Computed values

HISS run on regular O atom (as a self-trapping site) near the interface of amorphous HfO2 on amorphous SiO2, d = 1.1 Å from interface 1 into a-HfO2, local coordination 2 × Hf (remark: one site in one model; shallow levels aren't counted) finished: stable charge state at the a-HfO2 VBM = 2 e, stable charge q with the Fermi energy at the amorphous HfO2 conduction-band edge = 0.00 e
TASK run on interstitial O near the interface of amorphous HfO2 on amorphous Al2O3, 1.5 Å into the amorphous Al2O3 from interface 1, bonded to 2 O at charge +2, bonded to 2 Al + 1 Hf at charge -2 (remark: one site in one model; shallow levels aren't counted) finished: stable charge state at the a-HfO2 VBM = 0.00 e, stable charge q with the Fermi energy at the amorphous HfO2 conduction-band edge = -2 e